Calculated properties

crystal	space group	system	method	remark	result
MgO	Fm-3m	interstitial N, charge -1, no free-carrier scattering, 1e20 defects/cm³	r2SCAN + T-matrix and Boltzmann transport	this method missed its lab check on dopants that give free carriers; the defect's scattering is probably a little low; rough, as an atom is too loosely held to be harmonic	mean phonon-defect scattering rate (2 THz) 15 ns⁻¹; mean phonon-defect scattering rate (3 THz) 260 ns⁻¹; mean phonon-defect scattering rate (4 THz) 140 ns⁻¹; mean phonon-defect scattering rate (6 THz) 150 ns⁻¹; mean phonon-defect scattering rate (8 THz) 200 ns⁻¹; mean phonon-defect scattering rate (12 THz) 220 ns⁻¹
diamond (carbon)	-	Ti$_{\mathrm{C}}$, electrically neutral, 1x10^20 defects/cc	HSE06 (partly with r2SCAN force constants) + T-matrix and Boltzmann transport	the same calculation in r2SCAN missed its lab check; from a small supercell, whose images affect the defect strongly	mean phonon-defect scattering rate (4 THz) 0.89 ns⁻¹; mean phonon-defect scattering rate (6 THz) 11 ns⁻¹; mean phonon-defect scattering rate (8 THz) 210 ns⁻¹; mean phonon-defect scattering rate (12 THz) 170 ns⁻¹; mean phonon-defect scattering rate (16 THz) 150 ns⁻¹; mean phonon-defect scattering rate (24 THz) 140 ns⁻¹
cubic BAs	F-43m	Mo on B's site, charge +1, 2 unpaired electrons, no free-carrier scattering, 1e20 defects/cm³	HSE06 (partly with r2SCAN force constants) + T-matrix and Boltzmann transport	the same calculation in r2SCAN missed its lab check on dopants that give free carriers; leaves out scattering by the defect's spin or reorientation; from a small supercell, whose images affect the defect strongly	mean phonon-defect scattering rate (1.5 THz) 1.9 ns⁻¹; mean phonon-defect scattering rate (2 THz) 20 ns⁻¹; mean phonon-defect scattering rate (3 THz) 67 ns⁻¹; mean phonon-defect scattering rate (4 THz) 100 ns⁻¹; mean phonon-defect scattering rate (6 THz) 86 ns⁻¹; mean phonon-defect scattering rate (8 THz) 52 ns⁻¹
diamond cubic silicon	-	Nb$_{\mathrm{Si}}$, charge state +1, off-center Nb, free-carrier scattering neglected, defect concentration 1×10²⁰ cm⁻³	r2SCAN + T-matrix and Boltzmann transport	this method missed its lab check on dopants that give free carriers	mean phonon-defect scattering rate (1 THz) 0.35 ns⁻¹; mean phonon-defect scattering rate (1.5 THz) 2.2 ns⁻¹; mean phonon-defect scattering rate (2 THz) 10 ns⁻¹; mean phonon-defect scattering rate (3 THz) 290 ns⁻¹; mean phonon-defect scattering rate (4 THz) 190 ns⁻¹; mean phonon-defect scattering rate (6 THz) 150 ns⁻¹
cubic aluminum phosphide	-	H$_{\mathrm{P}}$, zero net charge, vacancy-interstitial-type complex with hydrogen off-center, concentration 1x10^20 cm^-3	HSE06 (partly with r2SCAN force constants) + T-matrix and Boltzmann transport	the same calculation in r2SCAN missed its lab check	mean phonon-defect scattering rate (1 THz) 0.51 ns⁻¹; mean phonon-defect scattering rate (1.5 THz) 3.4 ns⁻¹; mean phonon-defect scattering rate (2 THz) 19 ns⁻¹; mean phonon-defect scattering rate (3 THz) 110 ns⁻¹; mean phonon-defect scattering rate (4 THz) 90 ns⁻¹; mean phonon-defect scattering rate (6 THz) 100 ns⁻¹
wurtzite ZnO	P63mc	vacancy on Zn's site, charge -2, no free-carrier scattering, 1e20 defects/cm³	HSE06 (partly with r2SCAN force constants) + T-matrix and Boltzmann transport	the same calculation in r2SCAN missed its lab check on dopants that give free carriers; the defect's scattering is probably a little low; the longest shear waves are probably too slow; a lower structure may have been missed; this charge state may not be the stable one; rough, as an atom is too loosely held to be harmonic	mean phonon-defect scattering rate (0.5 THz) 0.52 ns⁻¹; mean phonon-defect scattering rate (1 THz) 6.3 ns⁻¹
zinc-blende BP	F-43m	Al on B's site, neutral, 1e20 defects/cm³	r2SCAN + T-matrix and Boltzmann transport	this method missed its lab check	mean phonon-defect scattering rate (1.5 THz) 0.047 ns⁻¹; mean phonon-defect scattering rate (2 THz) 0.16 ns⁻¹; mean phonon-defect scattering rate (3 THz) 0.91 ns⁻¹; mean phonon-defect scattering rate (4 THz) 4.0 ns⁻¹; mean phonon-defect scattering rate (6 THz) 180 ns⁻¹; mean phonon-defect scattering rate (8 THz) 140 ns⁻¹
beta-gallium oxide	C2/m	Cr$_{\mathrm{Ga}}$, defect density 1e20 cm⁻³, oct. Ga site, charge state 0, 2S = 3	r2SCAN + T-matrix and Boltzmann transport	this method missed its lab check; leaves out scattering by the defect's spin or reorientation	mean phonon-defect scattering rate (1.5 THz) 0.16 ns⁻¹; mean phonon-defect scattering rate (2 THz) 0.61 ns⁻¹; mean phonon-defect scattering rate (3 THz) 2.6 ns⁻¹; mean phonon-defect scattering rate (4 THz) 15 ns⁻¹; mean phonon-defect scattering rate (6 THz) 33 ns⁻¹
3C-silicon carbide	F$\bar{4}$3m	Li$_{\mathrm{C}}$, charge state +3, off-site Li (interstitial–vacancy-like), free-carrier scattering neglected, defect concentration 1×10²⁰ cm⁻³	r2SCAN + T-matrix and Boltzmann transport	this method missed its lab check on dopants that give free carriers; the defect's scattering is probably a little low	mean phonon-defect scattering rate (2 THz) 0.43 ns⁻¹; mean phonon-defect scattering rate (3 THz) 3.1 ns⁻¹; mean phonon-defect scattering rate (4 THz) 19 ns⁻¹; mean phonon-defect scattering rate (6 THz) 340 ns⁻¹; mean phonon-defect scattering rate (8 THz) 140 ns⁻¹; mean phonon-defect scattering rate (12 THz) 120 ns⁻¹
wurtzite AlN	P63mc	Cl on N's site, charge +2, no free-carrier scattering, 1e20 defects/cm³	HSE06 (partly with r2SCAN force constants) + T-matrix and Boltzmann transport	the same calculation in r2SCAN missed its lab check on dopants that give free carriers; the defect's scattering is probably a little low	mean phonon-defect scattering rate (2 THz) 0.29 ns⁻¹; mean phonon-defect scattering rate (3 THz) 2.1 ns⁻¹; mean phonon-defect scattering rate (4 THz) 15 ns⁻¹; mean phonon-defect scattering rate (6 THz) 180 ns⁻¹; mean phonon-defect scattering rate (8 THz) 140 ns⁻¹; mean phonon-defect scattering rate (12 THz) 130 ns⁻¹
indium gallium zinc oxide	R3m	Er$_{\mathrm{Zn}}$, ordered host, 1×10²⁰ defects per cm³ in charge state +1, excluding free-carrier scattering	r2SCAN + T-matrix and Boltzmann transport	this method missed its lab check on dopants that give free carriers; the defect's scattering is probably a little low; the real, disordered material conducts heat much less well	mean phonon-defect scattering rate (0.5 THz) 0.044 ns⁻¹; mean phonon-defect scattering rate (1 THz) 0.88 ns⁻¹; mean phonon-defect scattering rate (1.5 THz) 11 ns⁻¹; mean phonon-defect scattering rate (2 THz) 87 ns⁻¹; mean phonon-defect scattering rate (3 THz) 67 ns⁻¹; mean phonon-defect scattering rate (4 THz) 46 ns⁻¹
wurtzite BeO	P63mc	P on O's site, charge -1, no free-carrier scattering, 1e20 defects/cm³	HSE06 (partly with r2SCAN force constants) + T-matrix and Boltzmann transport	the same calculation in r2SCAN missed its lab check on dopants that give free carriers; the defect's scattering is probably a little low; the change in the bonds probably reaches beyond the atoms calculated	mean phonon-defect scattering rate (3 THz) 0.95 ns⁻¹; mean phonon-defect scattering rate (4 THz) 3.9 ns⁻¹; mean phonon-defect scattering rate (6 THz) 45 ns⁻¹; mean phonon-defect scattering rate (8 THz) 210 ns⁻¹; mean phonon-defect scattering rate (12 THz) 130 ns⁻¹; mean phonon-defect scattering rate (16 THz) 120 ns⁻¹
rutile tin dioxide	P4$_{2}$/mnm	P$_{\mathrm{O}}$, charge state +5, off-site P (interstitial–vacancy-like), free-carrier scattering neglected, defect concentration 1×10²⁰ cm⁻³	r2SCAN + T-matrix and Boltzmann transport	this method missed its lab check on dopants that give free carriers; the defect's scattering is probably a little low; its structure depends on the supercell's size	mean phonon-defect scattering rate (1.5 THz) 30 ns⁻¹; mean phonon-defect scattering rate (2 THz) 210 ns⁻¹; mean phonon-defect scattering rate (3 THz) 250 ns⁻¹; mean phonon-defect scattering rate (4 THz) 220 ns⁻¹; mean phonon-defect scattering rate (6 THz) 250 ns⁻¹; mean phonon-defect scattering rate (8 THz) 230 ns⁻¹
zinc-blende indium phosphide	F$\bar{4}$3m	Sn$_{\mathrm{P}}$, defect charge -1, concentration 1e20 cm⁻³, carrier-phonon scattering not included	PBEsol (partly with r2SCAN force constants) + T-matrix and Boltzmann transport	the same calculation in r2SCAN missed its lab check on dopants that give free carriers; the defect's scattering is probably a little low	mean phonon-defect scattering rate (0.5 THz) 0.079 ns⁻¹; mean phonon-defect scattering rate (1 THz) 4.2 ns⁻¹; mean phonon-defect scattering rate (1.5 THz) 92 ns⁻¹; mean phonon-defect scattering rate (2 THz) 55 ns⁻¹; mean phonon-defect scattering rate (3 THz) 3.2 ns⁻¹
cubic gallium arsenide	-	arsenic vacancies, defect charge +3, concentration 1e20 cm⁻³, carrier-phonon scattering not included	HSE06 (partly with r2SCAN force constants) + T-matrix and Boltzmann transport	the same calculation in r2SCAN missed its lab check on dopants that give free carriers; the defect's scattering is probably a little low; a lower structure may have been missed; this charge state may not be the stable one	mean phonon-defect scattering rate (0.5 THz) 0.29 ns⁻¹; mean phonon-defect scattering rate (1 THz) 5.7 ns⁻¹; mean phonon-defect scattering rate (1.5 THz) 42 ns⁻¹; mean phonon-defect scattering rate (2 THz) 130 ns⁻¹; mean phonon-defect scattering rate (3 THz) 110 ns⁻¹; mean phonon-defect scattering rate (4 THz) 44 ns⁻¹
ZB indium arsenide	-	P$_{\mathrm{In}}$, defect charge +2, concentration 1e20 cm⁻³, carrier-phonon scattering not included	r2SCAN + T-matrix and Boltzmann transport	this method missed its lab check on dopants that give free carriers; the defect's scattering is probably a little low; the host's gap nearly or wholly closes in this functional	mean phonon-defect scattering rate (0.5 THz) 0.050 ns⁻¹; mean phonon-defect scattering rate (1 THz) 1.7 ns⁻¹; mean phonon-defect scattering rate (1.5 THz) 45 ns⁻¹; mean phonon-defect scattering rate (2 THz) 80 ns⁻¹